## TaCrAlC(10-10) (No. 186), 12.9 Å thin film
AM05 results
total magnetic moment per atom: 0.15 μB/atom

## Mn3Ga2Al (P2/m)
LDA results
total magnetic moment per atom: 1.19 μB/atom

## MnRh2Ga (Fm-3m), (110) surface, 8.4 Å film
r2SCAN results
theoretical bandgap energy: 0.00 eV

## Ba$_{2}$MgAu$_{6}$Si(10-10) (No. 166), 7.8 Å thin film
HSE06 results
DOS within ~0.2 eV of E$_{F}$: 0.294 states/eV per atom

## Gd$_{7}$RuI$_{12}$ (No. 148), Br$_{I}$ (site 2 of 2), 8.33% Br doping
HSE06 results
theoretical widest band gap in the vicinity of the Fermi level: 0.586 eV
theoretical energy of the lowest unoccupied state relative to the highest occupied state: 0.000 eV
total magnetization of the cell: 52 μB
max. atomic spin moment m$_{s}$: 7.126 μB

## Ni2AgAl3 (P3m1)
optB86b-vdW results
DOS within ~0.4 eV of E$_{F}$: 0.492 states/eV per atom

## BaMgBiF (P4/nmm), (100) surface, 9.3 Å film
HISS+SOC results
CBM depth below vacuum: 2.16 eV

## Ga5Al3Sb8 (Cm), Te substituting for Sb (site 2 of 8), 1 in 24
PBEsol results
theoretical energy of the lowest unoccupied state relative to the highest occupied state: 0.000 eV

## Na$_{2}$SrO$_{2}$ (No. 164), La$_{Sr}$, 1/6 substitution
PBEsol+D3(BJ) results
remark: doubtful: it includes the strain energy of another functional's geometry
substitution energy E$_{sub}$: 0.24 eV

## Mg2MnCl6 (C2/m), sheet, 1 layer
r2SCAN+rVV10 results
ionization potential (IP): 6.92 eV

## Cu$_{2}$GeSe$_{3}$(100) (No. 36), 5.8 Å thin film
SevenNet-0 (machine-learned potential) results
E$_{surf}$: 0.17 J m⁻²

## Ti5V7 (P-3m1), (10-10) surface, 8.6 Å film
HSE12s results
theoretical bandgap energy: 0.00 eV

## NbAu$_{2}$(10-10) (No. 191), 12.0 Å thin film
r2SCAN results
E$_{surf}$: 2.07 J m⁻²

## MgCd2S2Se (Imm2), (100) surface, 6.2 Å film
HISS results
theoretical direct band gap: 3.399 eV

## ordered Cd$_{0.8}$Hg$_{0.2}$Te (No. 8), neutral H$_{i}$, 30-atom host supercell
r2SCAN results
greatest distance moved by any host atom: 0.557 Å

## Sr$_{4}$AuGa (No. 123)
PBEsol results
K$_{0}$: 23 GPa

## TaW$_{5}$Mo$_{4}$(110) (No. 123), 6.7 Å thin film
rev-vdW-DF2 results
work function Φ: 5.08 eV

## HfZr$_{3}$Sn$_{2}$N$_{2}$ (No. 156)
optB88-vdW results
remark: doubtful
DOS within ~0.4 eV of E$_{F}$: 0.489 states/eV per atom

## Ca4Ir4Ga2SiGe (I4mm)
PBEsol results
aggregate compressional wave velocity V$_{P}$: 4.187 km s⁻¹
transverse elastic wave velocity in the polycrystal: 2.467 km s⁻¹
θ$_{D}$ from the mean sound velocity: 299.5 K

## YbNi$_{2}$Si$_{2}$ (No. 69)
AM05 results
DOS within ~0.4 eV of E$_{F}$: 0.616 states/eV per atom

## Mg8TaNb3O18 (P3)
r2SCAN results
mean atomic volume: 10.7 Å^3/atom

## NbReS$_{4}$ (No. 2), 2D form, 1 monolayer
r2SCAN+D3(BJ) results
CBM depth below vacuum: 5.88 eV

## Pb$_{2}$Ti$_{4}$O$_{9}$ClF (No. 8)
r2SCAN results
remark: doubtful: the cell and its end members may not have kept one structure
ΔE$_{mix}$ vs. C2/m Pb$_{2}$Ti$_{4}$O$_{9}$F$_{2}$ and C2/m Pb$_{2}$Ti$_{4}$O$_{9}$Cl$_{2}$: -1.842 meV/atom

## ordered AlP$_{0.4}$Sb$_{0.6}$(100) (No. 44), 8.3 Å thin film
sX-LDA results
theoretical bandgap energy: 1.38 eV